First-principles data

Formula; Space group; Theory; Average volume per atom [Å^3/atom]
Mn3Fe3SnGe; P-6m2; CHGNet 0.3.0 (machine-learned potential); 12.8